Task: estimate the ωB97M-V/SMD//B3LYP-D4 result for the second transition state in the aqueous cleavage of the Si-O bond of C8H24O4Si4 (SMILES C[Si]1(C)O[Si](C)(C)O[Si:1](C)(C)[O:2][Si](C)(C)O1, between its mapped atoms) by OH⁻ (3 further explicit waters, etchant at 1 mol/L, associative path; at this point: Si-O breaks).
Answer: bond order (Wiberg) of the Si–O linkage to the departing fragment 0.21, IAO partial charge of the central Si 1.67 e and leaving-oxygen IAO charge -1.02 e

Q: What does B2GP-PLYP-D3(BJ)//ωB97X-D3(BJ) give for gaseous C5F12 (name: perfluoropentane) (remark: not checked against measurements)?
A: The adiabatic electron affinity (anion optimises to a greatly stretched structure) is 0.17 eV and the negative-ion vertical detachment energy (ion considerably stretched) is 3.15 eV.

Q: What does RPBE//rev-vdW-DF2 give for *RhCl2 → *RhCl + *Cl over Rh(111) (remark: this method puts whole depositions too far uphill)?
A: The energy change of the surface reaction, each species adsorbed on its own is 0.17 eV.

Task: estimate the ωB97M-V//ωB97X-D3(BJ) result for gaseous CF3SH (name: trifluoromethanethiol) (remark: not checked against measurements).
Answer: adiabatic EA (anion relaxes to weakly associated fragments) 0.75 eV and vertical detachment energy (VDE) of the anion as a loosely bound fragment complex 2.64 eV

Q: What does ωB97M(2)//PBE0-D3(BJ) give for the gas-phase reaction BH2OC(CH3)(CHC(CH3)(O)) → CH3C(O)CHCCH2 + BH2OH (remark: not checked against measurements)?
A: The ΔH_rxn at 298 K is 206.9 kJ/mol.

Q: What does DD-r2SCAN give for a Ru_Ga center in 3C-GaP (net spin 1 μB at charge 0 and 2 μB at charge -1) (remark: the spin is unsure; such values missed their lab check)?
A: The structural relaxation energy of the q = 0 state from the atomic positions of the q = -1 state is 0.19 eV, the electron–phonon coupling strength (Huang–Rhys factor) in charge state 0, from the geometry of charge state -1 is 9.5, the effective phonon energy ħΩ in charge state 0, along the 0/-1 configuration coordinate is 18 meV, the structural relaxation energy of the q = -1 state from the atomic positions of the q = 0 state is 0.18 eV, the electron–phonon coupling strength (Huang–Rhys factor) in charge state -1, from the geometry of charge state 0 is 9.2 and the effective phonon energy ħΩ in charge state -1, along the 0/-1 configuration coordinate is 18 meV.

Q: What does r2SCAN+rVV10 give for thiophene adsorbed on clean Cu(111) (0.88 nm² cell)?
A: The change in the cell's dipole moment on adsorption (positive if its positive end points outward) is 0.48 e Å, the ΔΦ is -0.96 eV, the ΔE_ZPE of adsorption is 0.00 eV and the harmonic entropy change of adsorption, ΔS_ads(250 °C, 1 bar) is -146 J/(mol K).

Q: What does ωB97M-V//ωB97X-D3(BJ) give for the gas-phase dissociative electron attachment e⁻ + Zr(OiPr)3 → Zr(OiPr)2 + OiPr⁻ (remark: not checked against measurements; a ground state's spin is unsure; spin-contaminated)?
A: The thermodynamic energy threshold E_thr at 0 K is 3.46 eV.

Q: What does DFT-PBEsol give for (Zn, Si)-codoped w-Al0.67Sc0.33N with Zn on 4.17% and Si on 4.17% of cation sites (stress-free, one quasi-random Al28Sc16Si2Zn2N48 cell) (remark: the same calculation in r2SCAN+rVV10 missed its lab check)?
A: The k_t² is 22.9 %.

Q: What does ωB97M-V//PBE0-D3(BJ) give for the gas-phase reaction ZnMe(iBu) → ZnMe + iBu (remark: this method missed its lab check)?
A: The bond dissociation enthalpy (BDE) at 298 K is 291.9 kJ/mol, the G(products) − G(reactants) at 298 K and 1 bar is 242 kJ/mol, the G(products) − G(reactants) at 500 K and 1 bar is 206 kJ/mol and the G(products) − G(reactants) at 700 K and 1 bar is 169 kJ/mol.

Q: What does transition-state theory on RPBE//r2SCAN+rVV10 give for the reaction C (second layer) + Si (top layer) → C (top layer) + Si (second layer) (direct exchange between the top two layers; the two bonded atoms swap places directly, with no adatom or vacancy to help) on biaxially strained Cl-covered Si(001)-(2×1), ε = −3.0% (2.22 nm² cell) (remark: not checked against measurements)?
A: The lg(k/s⁻¹) at 400 °C is -13.1, the lg(k/s⁻¹) at 600 °C is -7.0, the lg(k/s⁻¹) at 800 °C is -3.1 and the lg(k/s⁻¹) at 1000 °C is -0.5.

Q: What does DFT-r2SCAN give for a Si atom (bonded to 4 O at 1.61 to 1.65 Å; 3.6 Å into the amorphous SiO2 from the electrode's outer plane) in a stack of amorphous SiO2 sandwiched between TiN(001) electrodes with 1.7 additional O atoms/nm² (remark: one small model of the interface)?
A: The ground-state atoms-in-molecules (AIM) charge on Si is 3.33 e and the number of electrons gained by the core-ionized atom in bands within ~1 eV of EF is 0.00.

Task: estimate the r2SCAN + T-matrix and Boltzmann transport result for an In_Ga center in alpha-Ga2O3 (space group R-3c) (neutral, 1e20 defects/cm³) (remark: this method missed its lab check).
Answer: average phonon-defect relaxation rate 1/τ at 1.5 THz, force-constant change only 0.14 ns⁻¹, average phonon-defect relaxation rate 1/τ at 2 THz, force-constant change only 0.47 ns⁻¹, average phonon-defect relaxation rate 1/τ at 3 THz, force-constant change only 3.4 ns⁻¹, average phonon-defect relaxation rate 1/τ at 4 THz, force-constant change only 18 ns⁻¹, average phonon-defect relaxation rate 1/τ at 6 THz, force-constant change only 10 ns⁻¹ and average phonon-defect relaxation rate 1/τ at 8 THz, force-constant change only 27 ns⁻¹

Q: What does DFT-r2SCAN give for LiIrGa2 (space group Fm-3m) (remark: not checked against measurements)?
A: The fraction of the Fermi surface area on open sheets is 84 %, the Sh,closed/SFS (area ratio, closed hole pockets to total Fermi surface) is 14 % and the fraction of the total Fermi surface area in closed electron pockets is 2 %.

Q: What does transition-state theory on HSE06-D3(BJ)//r2SCAN+rVV10 give for tetrakis(dimethylamido)hafnium adsorbed on a full inhibitor layer of butylamine (bound by BuNH2 → C4H11N*; 1.7 per nm²), less one molecule per cell, on amorphous Si3N4 surface with 4.3 NH2 nm⁻² and 4.3 NH nm⁻² (1.16 nm² cell) (remark: not checked against measurements; one patch of a glass that a learned potential made; the slab has a lower form; with estimated vibrations)?
A: The Arrhenius activation energy for molecular desorption (250 °C) is 1.49 eV, the log10 of the molecular desorption rate constant in s⁻¹ at 150 °C is 6.0, the log10 of the molecular desorption rate constant in s⁻¹ at 250 °C is 9.4 and the log10 of the molecular desorption rate constant in s⁻¹ at 350 °C is 11.7.

Q: What does HSE06-D3//r2SCAN+rVV10 give for SiH2I2* on hexagonal La2O3(0001) hydroxylated to 10.0 OH per nm² (coverage 0.83 per nm², intact) (remark: not checked against measurements; partly dissociated, with a bond stretched by over 18%; distant slab atoms move, so it may depend on the cell's size; one of several forms of this termination; the surface is metastable, as it has a lower form; at best metastable, as a reacted form is lower in r2SCAN+rVV10; a bond of the surface opens)?
A: The binding energy to the surface (negative if bound) is -1.78 eV.

Q: What does detailed balance with unit sticking on rev-vdW-DF2 give for Ni(iPr-dad)2 adsorbed on Si-terminated NiSi2(111) (iPr-dad: 1,4-diisopropyl-1,4-diazabutadiene) (remark: this method missed its lab check on binding energies)?
A: The log10 of the rate constant for desorption in s⁻¹ at 200 °C is 5.9, the log10 of the rate constant for desorption in s⁻¹ at 300 °C is 8.1 and the log10 of the rate constant for desorption in s⁻¹ at 400 °C is 9.6.

Q: What does RPBE on r2SCAN geometries give for Ru diffusion via vacancies in ZrN (space group Fm-3m) (on N's site, paired with a vacancy of N) (remark: the same calculation in r2SCAN missed its lab check)?
A: The Ea for diffusion at constant cv is 2.81 eV.

Task: estimate the r2SCAN+rVV10 result for one He atom in HfO2 (amorphous) (at one cell's bottleneck, in a ring of 4 Hf and 4 O atoms, centred 1.2 Å from the nearest atom of the undisturbed glass, closest contact He to Hf 2.06 Å) (remark: a learned potential made the glass; bonds of the glass change).
Answer: distance covered in the barrier-crossing hop 4.1 Å, largest net atomic displacement in the glass network on barrier crossing 0.2 Å, ΔE‡ for that one hop from the shallower to the deeper site (coarser settings) 0.74 eV and migration energy Em for that individual jump from its deeper side, computed with coarser settings 1.05 eV

Q: What does DFT-r2SCAN give for fcc Al(111) with a thin melt-quenched Al2O3 overlayer (layer of 50 atoms per nm², mean of 2 samples, 111 Å² surface cell) (remark: not checked against measurements; a learned potential made the layer)?
A: The k∥-conserving fraction of electron reflection is 0.21 and the R_inter (fraction of electrons reflected into another band) is 0.12.

Q: What does a mean-field microkinetic model on r2SCAN+rVV10//rev-vdW-DF2 (worse than guessing on published processes) give for thermal ALD, film: NbSi2, starting surface: NbSi2(10-12), Si-terminated, pulse sequence: Nb(CH3)3Cl2, SiHCl3, H2 (doses: 10 Pa for 2 s then 100 Pa for 10 s then 100 Pa for 10 s, with 5 s purges) (remark: this model missed its lab check; the model has no sink for the precursor's carbon, so any that stays limits growth; some by-products' volatility is assumed; saturation is unsure, as dense layers rebuild the surface; no growth of NbSi2, with solid C favoured; that may be false, as this functional puts deposition too far uphill; not yet steady)?
A: The net areal density of Nb atoms added per cycle at 100 °C is 0.00 atoms/nm² and the net areal density of Si atoms added per cycle at 100 °C is -0.031 atoms/nm².

Q: What does CCSD(T)//ωB97X-D3(BJ) give for the gas-phase reaction HF + cyclo[OSiH2OSiH2OSiH2OSiH2] → HOSiH2OSiH2OSiH2OSiH2F (second reactant: a molecular model of a siloxane ring of four Si; surface modeled: silica) (remark: not checked against measurements)?
A: The heat of reaction ΔH at 298 K is -36.8 kJ/mol.

Task: estimate the CCSD(T)//ωB97X-D3(BJ) result for the dissociative attachment process e + HNO3 → O + HONO⁻ in the gas phase (parent molecule: nitric acid) (remark: not checked against measurements).
Answer: thermodynamic energy threshold E_thr at 0 K 2.72 eV

Q: What does HSE06-D3(BJ)//r2SCAN+rVV10 give for the reaction Ru(tmm)(CO)3 → Ru(tmm)(CO)2* + CO (Ru(tmm)(CO)3 = tricarbonyl(trimethylenemethane)ruthenium) at a full inhibitor layer of HCOOH (bound by HCOOH + OH* → CHO2* + H2O; 4.1 per nm²) on amorphous SiO2 with 4.1 OH per nm² (1.45 nm² cell) (remark: not checked against measurements; an unconfirmed saddle; one patch of a glass that a learned potential made; the slab has a lower form)?
A: The transition-state energy relative to the separated reactants is 1.27 eV, the activation barrier from the adsorbed state is 1.86 eV and the inhibitor-induced shift in transition-state energy (inhibited minus uninhibited surface, each at its best site) is 0.33 eV.